Computed values

[r2SCAN] Mg2RhIn5 (space group No. 63): states at the Fermi level = 0.35 per eV per atom